| Crystal | Symmetry | System | Theory | Remark | Result |
|---|---|---|---|---|---|
| barium iron phosphide (BaFe2P2) | I4/mmm | - | r²SCAN with spin–orbit coupling | - | orbital moments (spins along c, Fe) 0.050 μB; orbital moments (spins along [110], Fe) 0.058 μB |
| La-Ru-Ir-Ga compound LaRuIr2Ga4 | R-3m | - | r2SCAN meta-GGA | - | field gradient Vzz (Ir) -1.23 ×10²¹ V/m²; field gradient's asymmetry (Ir) 0.00; quadrupole coupling size (Ir) 24.3 MHz; highest NQR line (Ir) 12.2 MHz |
| yttrium iridium indium germanide (Y4IrInGe4) | C2/m | 193Ir Mössbauer spectrum | r2SCAN meta-GGA | - | quadrupole splitting (Ir) 2.37 mm/s; field gradient Vzz (Ir) 13.9 ×10²¹ V/m²; field gradient's asymmetry (Ir) 0.83 |
| diamond cubic Si | Fd-3m | interstitial P | DD-RSH-CAM | - | transition level above valence band (+1/0) 0.50 eV; transition level below conduction band (+1/0) 0.59 eV; transition level above valence band (0/-1) 0.64 eV; transition level below conduction band (0/-1) 0.44 eV |
| MgZn3Se4 | I-42m | - | r2SCAN meta-GGA | - | hole polaron mass 0.96 m_e |
| hexagonal TiB2(10-11)/monoclinic BiSe2(100) | - | - | r²SCAN+rVV10 with HSE06 band edges | this method failed a lab check: a barrier's change between two metals on one substrate | electron barrier -0.07 eV; hole barrier 0.77 eV |
| SrZr0.875Hf0.125O3 | Pnma | randomly mixed alloy | HSE06 hybrid DFT | - | computed band gap 5.4 eV |
| cubic CoSi(110)/trigonal BaMg2Bi2(0001) | - | - | r²SCAN+rVV10 with HSE06 band edges | this method failed a lab check: a barrier's change between two metals on one substrate | hole barrier 0.04 eV |
| Nb-Ir compound Nb5Ir | Cmmm | - | r2SCAN meta-GGA | - | field gradient Vzz (Ir) 8.49 ×10²¹ V/m²; field gradient's asymmetry (Ir) 0.73; quadrupole coupling size (Ir) 168 MHz; highest NQR line (Ir) 91.0 MHz |
| Ba-Pt-Au-Ga compound Ba2Pt3AuGa4 | P-4m2 | - | r2SCAN meta-GGA | - | field gradient's asymmetry (Ba) 0.18; field gradient Vzz (Au) 23.3 ×10²¹ V/m²; field gradient's asymmetry (Au) 0.00 |
| La4RhCu | P21/m | - | r2SCAN meta-GGA | - | field gradient Vzz (Rh) -10.7 ×10²¹ V/m²; field gradient's asymmetry (Rh) 0.75; field gradient Vzz (Cu) 5.40 ×10²¹ V/m²; field gradient's asymmetry (Cu) 0.32; quadrupole coupling size (Cu) 28.7 MHz; highest NQR line (Cu) 14.6 MHz |
| AgSc(SeO4)2 | C2/m | for T = 300 K | r2SCAN meta-GGA | - | median lifetime (heat carriers along the worst direction) 0.86 ps |
| Co-Ir-Pt compound Co2IrPt | R-3m | 193Ir Mössbauer spectrum | r2SCAN meta-GGA | - | quadrupole splitting (Ir) -0.43 mm/s; field gradient Vzz (Ir) -2.80 ×10²¹ V/m²; field gradient's asymmetry (Ir) 0.00 |
| defect spinel Zn2Ti3O8 | - | free carriers (electrons) | r²SCAN with spin–orbit coupling | - | Seebeck coefficient at 600 K (doping 1e+21 per cm³) -61 μV/K |
| In0.25Al0.75N/In0.125Ga0.875N on ZnO(0001) | - | - | HSE06 with spin–orbit coupling | the electron barrier from the first layer into the second missed its lab check | electron barrier from the first layer into the second -0.395 eV |
| zinc-blende indium(III) arsenide | F-43m | point defect Cr_i | HSE06 hybrid DFT | further charges may be stable | transition level above valence band (+2/+1) 0.01 eV; transition level below conduction band (+2/+1) 0.42 eV |
| antiperovskite Ca3BiN | Pm-3m | N vacancy | HSE06 hybrid DFT | further charges may be stable | transition level above valence band (+2/+1) 0.37 eV; transition level below conduction band (+2/+1) 0.68 eV; transition level above valence band (+1/0) 1.05 eV; transition level below conduction band (+1/0) 0.00 eV |
| Cu(111) on LaScO3(010) (orthorhombic perovskite structure) | - | - | r²SCAN+rVV10 with HSE06 band edges | - | electron barrier 2.95 eV |
| calcium vanadium oxide (CaV4O10) | Pmm2 | - | r²SCAN+U | - | vibrational entropy (50 K) 16 J/(mol K) |
| ZrVTe4 | P2/m | - | r²SCAN with spin–orbit coupling | - | magnetic anisotropy constant 0.069 MJ/m³; magnetic anisotropy energy 0.073 meV per magnetic atom |
| yttrium copper oxide (Y3CuO6) | P-1 | point defect Hf_Y, Wyckoff 1a, (x, y, z) = (0, 0, 0), μi fixed by the compound's decomposition products | r²SCAN with HSE06 band edges | further charges may be stable | formation energy with Fermi level at valence band top (charge +1) -1.06 eV |
| yttrium silver chromium oxide (YAgCr2O8) | I-4m2 | - | r2SCAN meta-GGA | - | rms displacement along one axis at 298 K (Ag) 0.108 Å; rms displacement along one axis at 298 K (Y) 0.081 Å; rms displacement along one axis at 298 K (Cr) 0.085 Å; rms displacement along one axis at 298 K (O) 0.122 Å |
| LaYZn2As2O2 | P4mm | point defect F_O, in the growth environment that most promotes this defect | r²SCAN with HSE06 band edges | further charges may be stable | formation energy with Fermi level at valence band top (charge +1) -0.43 eV |
| Mg-Ag-Au compound MgAg4Au | C2/m | - | r2SCAN meta-GGA | - | field gradient Vzz (Au) 6.97 ×10²¹ V/m²; field gradient's asymmetry (Au) 0.10 |
| Zr-Fe-Ga compound Zr4FeGa | P4/mcc | - | r2SCAN meta-GGA | - | Curie temperature 431 K; mean field temperature 703 K; Curie Weiss temperature 703 K; magnon bandwidth 329 meV |
| V-Co-Pt compound V3Co2Pt2 | Cmmm | - | r2SCAN meta-GGA | - | resistivity times mean free path along worst axis 30.3 ×10⁻¹⁶ Ω m²; spin polarisation of current -17 % |
| Zr-Cr-In compound Zr2CrIn | P4/mmm | - | r²SCAN with spin–orbit coupling | - | orbital moments (spins along c, Zr) -0.011 μB; orbital moments (spins along c, Cr) -0.016 μB; orbital moments (spins along a, Zr) -0.014 μB; orbital moments (spins along a, Cr) -0.013 μB |
| PdAuAl2 | P4/mmm | - | r2SCAN meta-GGA | - | quadrupole coupling size (Au) 67.3 MHz; highest NQR line (Au) 33.6 MHz |
| calcium tin telluride (CaSn5Te6) | C2/m | for T = 300 K | r²SCAN+rVV10 | - | lattice thermal conductivity within one 100 nm grain (a) 1.0 W/(m K); lattice thermal conductivity within one 100 nm grain (b) 0.94 W/(m K); lattice thermal conductivity within one 100 nm grain (c) 1.0 W/(m K) |
| Sm(OH)2Cl | Pnma | for T = 300 K | r2SCAN meta-GGA | - | lattice thermal conductivity within one 100 nm grain (a) 1.1 W/(m K); lattice thermal conductivity within one 100 nm grain (b) 6.0 W/(m K) |
| CdS | R3m | - | r²SCAN+rVV10 | - | rms displacement at 298 K (Cd, c) 0.144 Å; rms displacement at 298 K (Cd, perpendicular to c) 0.137 Å; rms displacement at 298 K (S, c) 0.128 Å; rms displacement at 298 K (S, perpendicular to c) 0.124 Å |
| SrHg2F8 | I422 | - | r2SCAN meta-GGA | - | rms displacement along one axis at 298 K (Sr) 0.123 Å; rms displacement along one axis at 298 K (Hg) 0.126 Å; rms displacement along one axis at 298 K (F) 0.172 Å |